NbCu2CoAl2 (space group No. 51), [010] axis strained uniaxially by +1% | TM | density of electronic states g(E) within roughly 0.4 eV on either side of the Fermi level: 0.577 states/eV per atom
Sr2Pd3Ag4 (space group Fmmm) | hybrid DFT (HSE06) | volume per atom: 20.8 Å3/atom
BaMgAu (space group No. 189) | SevenNet-0 (machine-learned potential) (remark: doubtful: it relaxed to a cell whose proportions differ from the given one's by over 8%) | volume per atom: 30.1 Å3/atom
chromium(II) oxide (space group No. 131), in the unit cell of CuO | PBEsol+SOC | density of electronic states g(E) within roughly 0.2 eV on either side of the Fermi level: 0.739 states/eV per atom | largest local spin magnetic moment μ_spin: 2.814 Bohr magnetons | largest magnitude of the atomic orbital moment μ_L: 0.022 Bohr magnetons
Nb2Mo2CN3 (space group No. 156), [0001] axis strained uniaxially by +2.4% | BLYP | density of electronic states g(E) within roughly 0.2 eV on either side of the Fermi level: 0.380 states/eV per atom
Co3Cu5 (space group P4/mmm) | PBEsol+SOC | magnetic moment: 0.60 μB/atom
VFeCoAg (space group No. 47) | WC (remark: doubtful) | density of electronic states g(E) within roughly 0.2 eV on either side of the Fermi level: 0.841 states/eV per atom | mean carrier speed at the Fermi energy: 2.009 10⁵ m/s | near-E_F spin polarization: -85.32 % | largest local spin magnetic moment μ_spin: 1.746 Bohr magnetons
Ag2AlBSe4 (space group No. 82) | hybrid DFT (HSE06) | CBM effective mass: 0.16 mₑ